RbMnO2 (I-42d) | PBE | magnetization M: 0.00 μB per atom
Ba<sub>2</sub>LaTaO<sub>6</sub> (R-3) | HSE06 | magnetization M: 0.00 μB per atom
SrPdSn<sub>3</sub> (I4mm) | r²SCAN | magnetization M: 0.00 μB per atom
ordered Na<sub>0.75</sub>Li<sub>0.25</sub>O (P-6m2) | r²SCAN | magnetization M: 0.00 μB per atom
Lu<sub>2</sub>Cr<sub>4</sub>Al<sub>3</sub>C<sub>3</sub> (C2/m) | r²SCAN | magnetization M: 0.00 μB per atom
TiVZnGa (F-43m) | r²SCAN | magnetization M: 0.49 μB per atom
BiCrO<sub>3</sub> (C2) | PBE+U | magnetization M: 0.50 μB per atom [expt.: BiCrO3 (C2/c): saturation moment per atom = 0.01 μB (in a saturating field, approximate weak net moment of antiferromagnet, below 120 K)]
Be<sub>2</sub>NbN<sub>3</sub> (Cc) | r²SCAN | magnetization M: 0.00 μB per atom